{"compound": "Pb4Mg2Ge2SeS7", "space_group": "Fmm2", "method": "PET-OMat-S (machine-learned potential)", "remark": "doubtful: the cell and its end members may not have kept one structure", "excess enthalpy over a mechanical mixture of Pmm2 Pb2MgGeS4 and Pmm2 Pb2MgGeSe4 [meV atom⁻¹]": 2.964}